With PBE, we obtain for NbP in I41md (-3% biaxial strain in the (110) plane) an average volume per atom of 15.2 Å^3/atom.
With HSE06@PBE, we obtain for Zr2BiKO6 in Pmm2 a calculated bandgap of 4.75 eV.
With PBE+D3(BJ), we obtain for In2Sb2SeTe5 in Cm a mass density of 6.617 g/cm^3, a mean NN distance of 2.887 Å, a lattice constant a of 17.44 Å, a lattice parameter b of 4.320 Å, a c-axis lattice parameter of 7.934 Å and a β (conventional cell) of 92.55 degrees.
Calculations on AlGaInAs3 in P3m1 (at the lattice parameters of InGaAlP3) with PBE yield a mean NN distance of 2.417 Å and an average distance from the As site to its 4 nearest neighbors of 2.452 Å.
With r2SCAN+D3(BJ), we obtain for SnZnCu2O4 in P4mm (external pressure of 3 GPa) an average volume per atom of 12.6 Å^3/atom.
With r2SCAN, we obtain for an ultrathin sheet of BaGeO2 (at the lattice parameters of PbGeO2) an EA of 0.59 eV.
Calculations on Ru2Pt2GeSi3 in Pm (-3% equibiaxial strain in (001)) with PBE yield an elastic strain energy of 26.56 meV per atom and an average in-plane stress (σxx + σyy)/2 (tensile > 0) of -9.934 GPa.
Calculations on Na2O in Pn-3m with HSE06@PBE yield a calculated bandgap of 2.04 eV.
Calculations on an ultrathin sheet of W2TaS3Se3 with RPBE (remark: doubtful) yield a workfunction of 5.34 eV.
Calculations on CuAu-ordered GaInSb2 with LDA (remark: doubtful) yield a Hill-averaged shear modulus GH of 24.74 GPa, a Young's modulus (Voigt–Reuss–Hill average) of 63.81 GPa, a stiffness matrix element C11 of 83.44 GPa, a stiffness matrix element C12 of 29.43 GPa, a stiffness matrix element C13 of 38.07 GPa and a stiffness matrix element C33 of 76.68 GPa.
With PBE, we obtain for FeNiB2 in Pmn21 a lattice constant a of 3.073 Å, a lattice parameter b of 5.200 Å, a c-axis lattice parameter of 3.964 Å, a mass density of 7.140 g/cm^3, a mean NN distance of 1.967 Å and a shortest center-to-vertex distance in the B coordination polyhedron of 1.845 Å.
Calculations on AlB5N6 in P-62m with PBE+D3(BJ) yield a calculated direct band gap of 2.820 eV.